DFT results

formula; symmetry; functional; result
HgMg3S4; #160; GAM; volume 24.1 Å3/atom
Mg2Zn3Te2O3; #1; r2SCAN; ΔHf -1.36 eV per atom